model 2 of the a-HfO₂/a-SiO₂ interface with a nearby O vacancy and added H, 1.0 Å into the a-HfO₂ from interface 1 | r²SCAN (remark: one site in one model; the passivant doesn't stay bonded at the defect; its depth differs with its charge; this method missed its lab check) | O–H bond length in charge state +3: 0.965 Å | harmonic O-H stretch wavenumber, charge state +3: 3777 cm-1 | O-H stretching-mode wavenumber including anharmonicity, charge state +3: 3607 cm-1 | harmonic vibrational frequency of the O-D stretch, charge +3: 2749 cm-1 | anharmonic O-D LVM wavenumber, q = +3: 2659 cm-1
regular Si-Si bond with added OH near the interface of SiO2 on Si0.75Ge0.25(001) strained to Si, distance from interface 1 into the Si₀.₇₅Ge₀.₂₅: 1.6 Å | r²SCAN (remark: one site in one model; this method missed its lab check) | O–H bond length in charge state +1: 1.012 Å | harmonic O-H stretch wavenumber, charge state +1: 2840 cm-1 | O-H stretching-mode wavenumber including anharmonicity, charge state +1: 2359 cm-1 | harmonic vibrational frequency of the O-D stretch, charge +1: 2067 cm-1 | anharmonic O-D LVM wavenumber, q = +1: 1825 cm-1
N on O's site with added H near the interface of amorphous SiO2 on amorphous InGaZnO4, 6.5 Å into the amorphous InGaZnO4 from interface 1 | r²SCAN (remark: one site in one model; the passivant doesn't stay bonded at the defect; this method missed its lab check) | O–H bond length in charge state +6: 0.985 Å | harmonic O-H stretch wavenumber, charge state +6: 3295 cm-1 | O-H stretching-mode wavenumber including anharmonicity, charge state +6: 2970 cm-1 | harmonic vibrational frequency of the O-D stretch, charge +6: 2399 cm-1 | anharmonic O-D LVM wavenumber, q = +6: 2229 cm-1
complex of one oxygen vacancy and 2 hydrogen atoms near the interface of HfO₂ on Si(001), a-HfO₂, 2.7 Å from interface 1 = upper Si(001) surface in contact with HfO₂ | r²SCAN (remark: one site in one model; this method missed its lab check) | O–H bond length in charge state +2: 0.968 Å | harmonic O-H stretch wavenumber, charge state +2: 3688 cm-1 | O-H stretching-mode wavenumber including anharmonicity, charge state +2: 3488 cm-1 | harmonic vibrational frequency of the O-D stretch, charge +2: 2685 cm-1 | anharmonic O-D LVM wavenumber, q = +2: 2579 cm-1